Computed values

PBE0-D3(BJ) predicts that the gas-phase reaction Al(dmap)Cl2 → Al(CH3)Cl2 + CH3N(CH3)CH2CHO (dmap: 1-dimethylamino-2-propoxide) has a TS imaginary mode frequency (absolute value) of 318 cm-1, a transition-state C–C bond length for the bond being broken of 2.292 Å, an Al-O bond length in the transition state (breaking bond) of 1.921 Å and a transition-state Al–C distance for the bond being formed of 2.078 Å.
PBE0-D3(BJ) gives the gas-phase reaction Sb(OMe)3 + H2O → Sb(OH)(OMe)2 + MeOH an absolute value of the TS imaginary frequency of 531 cm-1, a breaking O-H bond length in the transition state of 1.338 Å, a breaking Sb-O bond length in the transition state of 2.144 Å, a length of the incipient O-H bond at the first-order saddle point of 1.104 Å and a length of the incipient Sb-O bond at the first-order saddle point of 2.193 Å.
PBE0-D3(BJ) predicts that the gas-phase reaction InEt3 + H2O → InEt2(OH) + C2H6 has an absolute value of the TS imaginary frequency of 1311 cm-1, a breaking O-H bond length in the transition state of 1.212 Å, a breaking In-C bond length in the transition state of 2.449 Å, a length of the incipient C-H bond at the first-order saddle point of 1.449 Å and a length of the incipient In-O bond at the first-order saddle point of 2.238 Å.
PBE0-D3(BJ) gives the gas-phase reaction TeH(NEtMe) → TeH(NHMe) + C2H4 an absolute value of the TS imaginary frequency of 1355 cm-1, a breaking C-H bond length in the transition state of 1.650 Å, a breaking N-C bond length in the transition state of 1.542 Å and a length of the incipient N-H bond at the first-order saddle point of 1.169 Å.
ωB97M-V predicts that the gas-phase reaction RuCpEt(CO)2 + SiH4 → RuCpH(CO)2 + SiH3Et (remark: the program warned about an electronic state) has an absolute value of the TS imaginary frequency of 569 cm-1, a breaking Si-H bond length in the transition state of 1.568 Å, a breaking Ru-C bond length in the transition state of 3.003 Å, a length of the incipient Ru-H bond at the first-order saddle point of 2.215 Å and a length of the incipient C-Si bond at the first-order saddle point of 2.364 Å.
PBE0-D3(BJ) predicts that the gas-phase reaction Mo(OEt)6 → MoH(OEt)5 + MeCHO has an absolute value of the TS imaginary frequency of 196 cm-1, a breaking C-H bond length in the transition state of 1.744 Å, a breaking Mo-O bond length in the transition state of 2.680 Å and a length of the incipient Mo-H bond at the first-order saddle point of 1.717 Å.
PBE0-D3(BJ) predicts that the gas-phase reaction TaF4(NiPr2) → TaF4(NHiPr) + propene has an absolute value of the TS imaginary frequency of 814 cm-1, a breaking C-H bond length in the transition state of 1.188 Å, a breaking N-C bond length in the transition state of 2.646 Å and a length of the incipient N-H bond at the first-order saddle point of 1.774 Å.
ωB97M-V gives the gas-phase reaction MoBr4 + H2 → MoHBr3 + HBr an absolute value of the TS imaginary frequency of 616 cm-1, a r$_{TS}$(H-H, breaking) of 1.090 Å, a breaking Mo-Br bond length in the transition state of 2.739 Å, a length of the incipient Br-H bond at the first-order saddle point of 1.658 Å and a length of the incipient Mo-H bond at the first-order saddle point of 1.749 Å.